- Ta2TiW2C5 (space group No. 12): DFT (LDA) near-Fermi-level density of states (DOS, window half-width ≈ 0.2 eV) 0.335 states/eV per atom
- lanthanum orthoniobate (space group No. 115): DFT (r2SCAN) (remark: doubtful) CBM effective mass 0.72 m0